- bare amorphous InGaZnO4, surface Ga atom (bonded to 4 O, and to N of the adsorbate; 1.9 Å below the adsorbate-free surface's top heavy atom) beside intact adsorbed SiH(NMe2)3, coverage 0.86 per nm²: r2SCAN on r2SCAN+rVV10 geometries (remark: one small patch, and a learned potential made the glass; at best metastable, as a reacted form is lower; a bond of the surface opens) ground-state Bader charge of Ga 1.84 e, Bader charge on Ga in the core-hole state, including the charge of the hole 2.21 e
- α-cristobalite SiO2(101) with 4.9 single silanols per nm², etch step (*O)2SiF2 + CH2F2(g) → (*O)SiF3 + *OCH2F (CH2F2 breaking the Si-O back bond; once the site has reacted with 1 HF), 1.63 nm² cell: transition-state theory on HSE06-D3(BJ)//r2SCAN+rVV10 with a CCSD(T) cluster correction (remark: r2SCAN+rVV10 missed its lab check on barriers) log₁₀ of the barrier-crossing rate (s⁻¹ per free site) from the gas phase at 25 °C and 1 Torr -37.9, log₁₀ of the barrier-crossing rate (s⁻¹ per free site) from the gas phase at 250 °C and 1 Torr -21.1, log₁₀ of the barrier-crossing rate (s⁻¹ per free site) from the gas phase at 600 °C and 1 Torr -11.9, log10 of the elementary-step rate constant in s⁻¹ from the adsorbed state at T = 25 °C -31.9, log10 of the elementary-step rate constant in s⁻¹ from the adsorbed state at T = 250 °C -13.3, log10 of the elementary-step rate constant in s⁻¹ from the adsorbed state at T = 600 °C -3.4